PBEsol run on LiO2Cl in Cmcm finished: ε_∞ (isotropic average) = 2.709, n_∞ (orientational average) = 1.646
r2SCAN+D4 run on ordered BeCd₀.₅Zn₀.₅Se₂ in R3m, no. 160 finished: ε_∞ (isotropic average) = 6.064, n_∞ (orientational average) = 2.463, optical birefringence (extraordinary minus ordinary) = 0.078
PBEsol run on AgLaNa₂I₆ in P3̄m1, no. 164 finished: ε_∞ (isotropic average) = 2.873, n_∞ (orientational average) = 1.695, optical birefringence (extraordinary minus ordinary) = 0.121
PBEsol run on ordered Cd₀.₂₅Zn₀.₇₅Te in R3m, no. 160 (remark: doubtful) finished: ε_∞ (isotropic average) = 9.145, n_∞ (orientational average) = 3.024
r2SCAN+D4 run on ordered GaP₀.₇₅As₀.₂₅ in P3m1, no. 156, +1% biaxial strain in the (11-20) plane finished: ε_∞ (isotropic average) = 9.691, n_∞ (orientational average) = 3.113
PBEsol run on MgAg2HfTe4 in I-42m finished: ε_∞ (isotropic average) = 8.515, n_∞ (orientational average) = 2.918
HLE16 run on LiCa4B3N6 in Im-3m finished: ε_∞ (isotropic average) = 3.849, n_∞ (orientational average) = 1.962, optical birefringence (extraordinary minus ordinary) = 0.000
PBEsol run on Pb2SnCdSe4 in Pm (remark: doubtful) finished: ε_∞ (isotropic average) = 11.17, n_∞ (orientational average) = 3.342
r2SCAN run on CdZn3Se3Te in R3m (remark: doubtful) finished: ε_∞ (isotropic average) = 6.870, n_∞ (orientational average) = 2.621
r2SCAN+D3(BJ) run on zircon-type LuVO4 in I41/amd, +1% uniaxial strain along [110] finished: ε_∞ (isotropic average) = 4.142, n_∞ (orientational average) = 2.035
r2SCAN run on KAs₃ in I4/mcm, no. 140 (remark: doubtful: it relaxed to a cell whose proportions differ from the given one's by over 8%) finished: ε_∞ (isotropic average) = 7.867, n_∞ (orientational average) = 2.805
AM05 run on TaAlBa₂O₆ in Fm3̄m, no. 225 finished: ε_∞ (isotropic average) = 4.688, n_∞ (orientational average) = 2.165, optical birefringence (extraordinary minus ordinary) = 0.000
PBEsol run on Au2ZnSiS4 in Pmn21 finished: ε_∞ (isotropic average) = 8.507, n_∞ (orientational average) = 2.917
PBEsol run on ordered K₁.₅Rb₀.₅GeAs₂ in Cm, no. 8, -1% uniaxial strain along [100] (remark: doubtful) finished: ε_∞ (isotropic average) = 7.205, n_∞ (orientational average) = 2.684
PBEsol run on Cs3InCl6 in R-3 finished: ε_∞ (isotropic average) = 2.705, n_∞ (orientational average) = 1.645, optical birefringence (extraordinary minus ordinary) = 0.000
GAM run on AlHBr in Immm, no. 71 (remark: doubtful: it relaxed to a cell whose proportions differ from the given one's by over 8%) finished: ε_∞ (isotropic average) = 3.937, n_∞ (orientational average) = 1.984